luzonite Cu₃AsS₄, substitutional Sn impurity at the S site (Sn(S)), 1 of 16 replaced | optPBE-vdW | density of electronic states g(E) within roughly 0.4 eV on either side of the Fermi level 0.299 states/eV per atom
orthorhombic RuB(100) surface (space group Immm), 5.8 Å thin film | DFT (PBEsol) | calculated E_gap 0.0 eV
orthorhombic CaLaNiCu (space group Amm2) | rev-vdW-DF2 (remark: doubtful: it includes the strain energy of another functional's geometry) | formation enthalpy -0.2 eV atom⁻¹
orthorhombic Mg₅La₆Ag (space group Cmmm) | HSE06 hybrid DFT | density of electronic states g(E) within roughly 0.4 eV on either side of the Fermi level 0.857 states/eV per atom
monoclinic Zr₃Ga₇(100) surface (space group C2/m), 15.0 Å thin film | r2SCAN meta-GGA | vacuum work function 3.9 eV
Cs2TlAs (space group P21/m), (010) surface, 7.5 Å film | WC | electron affinity (EA) 1.8 eV
Y4Ag3Ga (space group R-3m) | DFT (PBEsol) | density of electronic states g(E) within roughly 0.4 eV on either side of the Fermi level 0.853 states/eV per atom
orthorhombic Hf₂Pd₂Au(110) surface (space group Cmcm), 9.3 Å thin film | DFT (PBEsol) | density of electronic states g(E) within roughly 0.2 eV on either side of the Fermi level 0.644 states/eV per atom
tetragonal Nb₃Au₂ (space group I4/mmm), substitutional Bi impurity at the Nb site (Bi(Nb)) (next to 5 Au and 9 Nb), 1 of 15 replaced | HSE06 hybrid DFT | energy of substitution 1.5 eV
tetragonal Cu₂ZnGaTe₄ (space group I4̄2m), substitutional Co impurity at the Cu site (Co(Cu)), 1 of 8 replaced | r2SCAN meta-GGA | lattice parameter a 5.969 Å | c-axis lattice parameter 12.15 Å | ⟨d_NN⟩ (dopant site, 4-fold coordination) 2.577 Å | relative change in mean atomic volume 0.388 %
monoclinic ZnN₆ (space group C2) | DFT (PBEsol) | VRH shear modulus G 7.43 GPa | Hill-averaged Young's modulus 19.42 GPa | Hill-averaged Poisson ratio 0.306
tetragonal Ti₃Pt₂Ga (space group P4/mmm), neutral vacancy on the Ga sublattice (V(Ga)), 24-atom simulation cell, with respect to the elemental phases | r2SCAN+SOC | energy of formation 2.8 eV